DFT results

We ran DFT-PBE on a substitutional Ru impurity at the Co site (RuCo) (6-fold site) in cubic Co₇Ti₄Ge₆ (Im3̄m, cubic) (14.3% Ru doping) (remark: doubtful: the average over energy may be far from the value at the Fermi level itself, and can even change the other way) and found that its electronic density of states near the Fermi level (within about 0.4 eV) is 0.588 states/eV per atom.
When a (111) slab of alpha-Cr (film thickness 8.9 Å) is calculated with DFT-r2SCAN, the avg. NN distance rNN is 2.290 angstrom, the geometric slab thickness excluding atomic radii is 7.651 angstrom and the shortest interatomic distance is 2.170 angstrom.
We ran PBE+D3(BJ) on a substitutional Hg impurity at the Ga site (HgGa) (4-fold site) in monoclinic Ga₂O₃ (8.33% Hg doping) and found that its net μ_spin per cell is 1 μ_B and its max. atomic spin moment ms is 0.190 μ_B.
When tetragonal Ni₂FeMn (I4̄m2, tetragonal) is calculated with DFT-PBEsol (remark: not the ground state), the volume is 11 Å³ per atom.
When ThSc3 (Pm-3m) is calculated with DFT (LDA), the highest Γ-point phonon frequency of the simulation cell is 190.0 1/cm.
We ran PBE+D3(BJ) on a neutral Cu interstitial in Mo2SSeTe2 (P3m1) (24-atom cell) and found that its maximum change in position of a host atom is 0.098 angstrom.
When a (112̄0) slab of trigonal AlIn₂Sb₃ (P3m1, trigonal) (film thickness 6.8 Å) is calculated with DFT-PBEsol, the ionization potential is 4.7 eV.
When the (001) surface of Pd3Ni (C2/c) (6.6 Å film) is calculated with DFT (LDA), the magnetic moment is 0.5 μB per atom.
We ran PET-MAD-S 1.6 (machine-learned potential) on orthorhombic AlAuPt₁₀AsP (Pmm2, orthorhombic) and found that its volume is 16 Å³ per atom.
When orthorhombic NiSi (Pmmn, orthorhombic) is calculated with DFT-r2SCAN, the electronic density of states near the Fermi level (within about 0.4 eV) is 0.260 states/eV per atom.
When BiSbSeTe2 (Pm) is calculated with PBE+D3 (remark: doubtful: it includes the strain energy of another functional's geometry), the ΔHf is -0.2 eV per atom.
We ran DFT-PBEsol on Zr4CN3 (C2/m) and found that its lattice parameter a is 10.76 angstrom, its b lattice parameter is 3.243 angstrom, its lattice parameter c is 5.614 angstrom, its ρ is 7.215 g/cm³, its avg. NN distance rNN is 2.283 angstrom and its angle between the a and c axes of the conventional cell is 99.98 °.
We ran HSE06@PBE on a (100) slab of orthorhombic BaH₂ (Pnma, orthorhombic) (film thickness 13.3 Å) and found that its ionization potential is 5.5 eV.
We ran DFT-PBEsol on a (110) slab of fcc Cu (film thickness 8.8 Å) and found that its electronic density of states near the Fermi level (within about 0.2 eV) is 0.292 states/eV per atom.
We ran PBE+D3 on an isolated sheet of BN and found that its ionization potential is 5.8 eV.
When tetragonal Cd₄MgSe₅ (I4̄m2, tetragonal) is calculated with MACE-MPA-0 (machine-learned potential), the C44 is 20.19 GPa.